First-principles data

LiNbIrAl [F-43m], neutral Li vacancy, 32-atom cell by PBEsol+DMFT -> highest long-lived on-site d-electron moment in the paramagnetic (PM) phase 0.049 Bohr magnetons, largest instantaneous d-shell magnetic moment 1.725 Bohr magnetons
PtNi [I4₁/amd] by PBEsol+DMFT -> highest long-lived on-site d-electron moment in the paramagnetic (PM) phase 0.295 Bohr magnetons, largest instantaneous d-shell magnetic moment 1.056 Bohr magnetons, ratio of the quasiparticle effective mass to the band mass 1.558
CuCoRu [P-3m1] by PBEsol+DMFT -> highest long-lived on-site d-electron moment in the paramagnetic (PM) phase 0.589 Bohr magnetons, largest instantaneous d-shell magnetic moment 1.608 Bohr magnetons, ratio of the quasiparticle effective mass to the band mass 1.622
Al₆Ni₃Pt [P3m1] by PBEsol+DMFT -> highest long-lived on-site d-electron moment in the paramagnetic (PM) phase 0.019 Bohr magnetons, largest instantaneous d-shell magnetic moment 0.948 Bohr magnetons, ratio of the quasiparticle effective mass to the band mass 1.082